First-principles data

1. Co-Pd compound Co5Pd3 in Pmmm, no. 47: DFT (r2SCAN) (remark: the magnetic order is undecided) highest magnetic moment on any atom 2.11 Bohr magnetons, volume magnetization μ0M 1.21 T, magnitude of the spin polarization at the Fermi level 64 %, energy of the lowest non-ferromagnetic order relative to the ferromagnetic state 3 meV per magnetic atom
2. BeTe in F-43m: diffusion Monte Carlo on cohesion (with LDA's fixed nodes) DMC cohesive energy 3.39 eV per atom [lab value: cohesive energy 661 kJ/mol (heats of formation)]
3. bismuth scandium oxide Bi2ScO6 in P-62m, no. 189: DFT (r2SCAN) density 9.38 g/cm^3, energy relative to the most stable decomposition products 278 meV atom⁻¹, energy of cohesion 4.35 eV per atom, DOS at EF 0.22 per eV per atom
4. ordered Mg0.75Zn0.25O in Cm, no. 8: DFT (r2SCAN) compression modulus 130 GPa
5. KOsBeH7 in P-1: DFT (r2SCAN) enthalpy of formation -0.25 eV per atom
6. Cd2SbAs in Pca21: HSE06+D3 calculated minimum direct energy gap 0.81 eV, density 6.97 g/cm^3, energy relative to the most stable decomposition products 3 meV atom⁻¹
7. Hf-Zn compound Hf5Zn4 in I4/mmm, no. 139, (1 0 9) surface plane: DFT (r2SCAN) surface energy per unit area 1.93 J m-2
8. TiNi2Si2Bi in P4mm, no. 99: DFT (r2SCAN) enthalpy of formation -0.41 eV per atom
9. SrLaMnSbO6 in Pc: r2SCAN+U compression modulus 143 GPa
10. N2SeS2Cl in Pbca, no. 61: HSE06+D3 magnetization M 0.00 μB/atom
11. cobalt rhodium silicide CoRhSi in Pnma, no. 62, double counting: fixed, bands: r2scan, kelvin: 600: r2SCAN+DMFT at 600 K with a fixed double counting, paramagnetic energy gap from paramagnetic DMFT 0.0 eV, effective mass enhancement from dynamical mean-field theory 1.50, electronic specific heat coefficient γ per formula unit from dynamical mean-field theory 8.1 mJ/(mol K²), largest dynamically screened local magnetic moment along a single axis in the paramagnetic phase (DMFT) 0.30 Bohr magnetons, largest DMFT instantaneous local moment m_inst along the spin quantisation axis 1.37 Bohr magnetons
12. ordered Mg0.25Zn0.75O(1 1 0) slab in I-42m, no. 121: DFT (r2SCAN) surface energy per unit area 1.25 J m-2
13. bismuth aluminum telluride BiAl3Te6 in P-31m, no. 162: r2SCAN+rVV10 density 5.28 g/cm^3, energy relative to the most stable decomposition products 53 meV atom⁻¹, energy of cohesion 3.29 eV per atom
14. bismuth (Bi) in P-3m1, no. 164: isotropic Eliashberg theory in r2SCAN Tc obtained from the isotropic Eliashberg equations with the r²SCAN functional 0.0 K [lab value: Bi (amorphous): superconducting temperature 6 K (approximate value)]
15. WO3(N2O4) in P1, no. 1: r2SCAN+rVV10 magnetization M 0.00 μB/atom
16. Cu2ZnAs2 in P42/nmc: r2SCAN+rVV10 enthalpy of formation 0.02 eV per atom